Calculated properties

With r²SCAN, we obtain for orthorhombic Y2GeAs (space group Cmcm) a bulk elastic modulus of 81 GPa.
Calculations on monoclinic CaV3O8 (space group P2_1/m) with r2SCANh yield a volume of 12 A^3/atom.
Calculations on a (021)-oriented surface of orthorhombic ZrPdAs (space group Pmmn) with r²SCAN yield a work function φ of 4.2 eV.
Calculations on hexagonal Y5In3 (space group P6_3/mcm) with r²SCAN yield a net magnetic moment μ of 0.0 Bohr magnetons per atom.
Calculations on the (110) surface of NaTl3Se4 (space group P4/mcc) with r2SCAN+rVV10 (remark: may be polar) yield a surface energy of 0.6 J m⁻².
With HSE06, we obtain for orthorhombic PrLuSe3 (space group Cmcm) (remark: 4f levels left out) a calculated min. direct gap of 1.58 eV.
With r²SCAN, we obtain for Fe5Ga2Si (space group C2/m) a bulk elastic modulus of 150 GPa.
Calculations on cubic BaSrMgWO6 (space group F-43m) with HSE06 yield a net magnetic moment μ of 0.0 Bohr magnetons per atom.
With r²SCAN, we obtain for a S interstitial defect in rhombohedral IrSi64 (space group R-3m) (remark: with the framework broken) a binding energy of a single interstitial S atom of -0.91 eV.
With r2SCAN+U, we obtain for triclinic Cu23SnO24 (space group P-1) a shear elastic modulus of 37 GPa and a Young modulus of 101 GPa.
Calculations on Sn3WO6 (space group C2/c) with HSE06 yield a calculated E_g of 2.8 eV.
With r²SCAN, we obtain for rhombohedral Ba12MgAu7 (space group R-3) a shear elastic modulus of 7 GPa and a Young modulus of 19 GPa.
With DD-r2SCANH with spin-orbit coupling, we obtain for double perovskite Sr2AlTaO6 (space group Fm-3m) a calculated E_g of 6.2 eV.
With r²SCAN, we obtain for tetragonal Sr2Sc2Ge2O (space group I4/mmm) a bulk elastic modulus of 62 GPa.
With r2SCAN+U, we obtain for triclinic Ca3MgFe2(CO3)6 (space group P-1) a density of 3.14 g/cm³ and an E_compound − E_competing phases of 1 meV/atom.
Calculations on a (001)-oriented surface of tetragonal MgZr4N5 (space group I4/m) with r²SCAN (remark: on (001), with the saddle 0.53 eV below the gas) yield a DFT-r2SCAN reaction barrier for H2O dissociation starting from the free molecule and clean surface of 0.00 eV.